DFT results

BLYP gives PdAuCu2 (No. 160) a calculated band gap of 0.00 eV.
HSE06 predicts that RuO2 (No. 136) (under biaxial strain of +1% in the (110) plane) has a calculated band gap of 0.00 eV. In experiments on unstrained RuO2 (rutile, P42/mnm), the band gap is 0 eV (metallic, no gap).
HISS predicts that V7Cr (No. 115) has a calculated band gap of 0.00 eV.
MS-PBEl gives Li2CdTiO4 (No. 82) a calculated band gap of 3.32 eV.